Crystal	Symmetry	Theory	Result
C2H12F6N2O6P2U2	P-1	r2SCAN+rVV10	average Bader volume of F 14.1 Å3
Li2TlBi3S6	C2/m	r2SCAN meta-GGA	Li–S nearest-neighbor distance 2.54 Å; Bi–S nearest-neighbor distance 2.62 Å; Tl–S nearest-neighbor distance 3.05 Å
Y2IrPdGa4	Amm2	r2SCAN meta-GGA	reflectance at a wavelength of 450 nm 43 %; reflectance at a wavelength of 550 nm 50 %; reflectance at a wavelength of 633 nm 51 %; reflectance at a wavelength of 650 nm 51 %
Pt2ZrIn	Pmmn	r2SCAN meta-GGA	ρλ along the worst axis 22.3 ×10⁻¹⁶ Ω m²
Ti4Au2In5	P2/m	r2SCAN meta-GGA	Drude plasma energy ħΩ_p 2.02 eV; root mean square (RMS) electron velocity on the Fermi surface 2.65 ×10⁵ m/s; interconnect figure of merit ρλ 34.5 ×10⁻¹⁶ Ω m²; smallest principal plasma frequency 1.41 eV; maximum Drude plasma frequency 2.78 eV; product of bulk resistivity and mean free path (ρ0λ) along the optimal axis 19.9 ×10⁻¹⁶ Ω m²
Mn8O10Cl3	P1	r2SCAN+U	electron effective mass along a direction 14° from [001] 3.1 mₑ; electron mass 16° off the [011] direction 8.0 mₑ
Hf2Ni4GaAl	P-3m1	r2SCAN meta-GGA	DOS at the Fermi level 0.58 per eV per atom
TaCoGe	Pnma	HSE06 hybrid DFT	calculated band gap including spin-orbit coupling 0.00 eV
Rb2CuCl4	Cmce	r2SCAN+rVV10 shifted to the HSE06 gap	refractive index n (λ → ∞) 1.80; high-frequency relative permittivity 3.24; index of refraction n for 589 nm light 1.92; static electronic birefringence 0.110; double refraction for 589 nm light 0.220; absorption threshold for vertical transitions at α = 1 μm⁻¹ 3.05 eV
MgCu2Zn	P4/mmm	r2SCAN meta-GGA	Vzz at the Mg nucleus 0.00 ×10²¹ V/m²; Vzz at the Cu nucleus -0.31 ×10²¹ V/m²; electric field gradient asymmetry η at the copper nucleus 0.00; magnitude of the Cu quadrupole coupling constant 1.63 MHz; highest nuclear quadrupole resonance frequency of copper 0.817 MHz
CrMnCoSi	F-43m	r2SCAN meta-GGA	E_f -0.24 eV/atom
Ca2GaSbSe5	Cmc21	r2SCAN+rVV10 shifted to the HSE06 gap	calculated optical absorption onset relative to Eg 0.66 eV; absorption threshold for vertical transitions at α = 10 μm⁻¹ 2.49 eV; α_dir(589 nm) 1.2 per μm; theoretical maximum power conversion efficiency of a 0.5 μm thick solar cell from direct absorption 14.6 %
LiAgFeBr5	C2/c	r2SCAN+U+rVV10	V/N 28.0 Å3/atom
SmPtAs	P63/mmc	r2SCAN meta-GGA	orbital-resolved DOS at EF for Sm 5d (eV⁻¹ per Sm atom) 0.44; orbital-resolved DOS at EF for Pt 5d (eV⁻¹ per Pt atom) 0.078; orbital-resolved DOS at EF for As 4s (eV⁻¹ per As atom) 0.009; orbital-resolved DOS at EF for As 4p (eV⁻¹ per As atom) 0.092
TlTbTe2	R-3m	r2SCAN+rVV10	average Bader volume of Tl 31.8 Å3; average Bader volume of Tb 18.5 Å3; average Bader volume of Te 43.2 Å3
D022-MgAl3	I4/mmm	r2SCAN meta-GGA	smallest aluminum–aluminum separation d_min 2.90 Å; Mg–Al nearest-neighbor distance 2.90 Å
Bi2NiTeO8	Cmmm	r2SCAN+U	Drude plasma energy ħΩ_p 1.93 eV; root mean square (RMS) electron velocity on the Fermi surface 2.99 ×10⁵ m/s; interconnect figure of merit ρλ 42.6 ×10⁻¹⁶ Ω m²; smallest principal plasma frequency 1.13 eV; maximum Drude plasma frequency 2.26 eV; product of bulk resistivity and mean free path (ρ0λ) along the optimal axis 30.5 ×10⁻¹⁶ Ω m²
NbFe5	F-43m	r2SCAN meta-GGA	E_f -0.02 eV/atom
Au3Sn2	P-3m1	r2SCAN meta-GGA	mean atoms-in-molecules (AIM) charge on Au -0.53 e; mean atoms-in-molecules (AIM) charge on Sn 0.79 e
CsLi2SeBr	I4mm	HSE06 hybrid DFT	calculated minimum vertical gap between the valence and conduction bands 4.27 eV; calculated band gap including spin-orbit coupling 4.15 eV
TlAgThSe3	Cmcm	HSE06 hybrid DFT	calculated minimum vertical gap between the valence and conduction bands 2.61 eV; calculated band gap including spin-orbit coupling 2.22 eV; calculated direct band gap with SOC 2.53 eV
La2CrSbO7	Imma	r2SCAN+U shifted to the HSE06 gap	refractive index n (λ → ∞) 2.02; high-frequency relative permittivity 4.08; index of refraction n for 589 nm light 2.06; static electronic birefringence 0.038; double refraction for 589 nm light 0.044; V-number 36
C24H32O5	P1	r2SCAN+rVV10	conduction-band effective mass 7.80 mₑ
La2PdN2	I4/mmm	r2SCAN meta-GGA	V/N 17.9 Å3/atom